r2SCAN run on monoclinic yttrium iron aluminum oxide (Y7FeAl24O48) (C2, monoclinic) finished: E_f = -3.36 eV/atom
r2SCAN run on rhombohedral hafnium zirconium nitride (Hf2ZrN) (R-3m, rhombohedral) finished: E_f = -0.97 eV/atom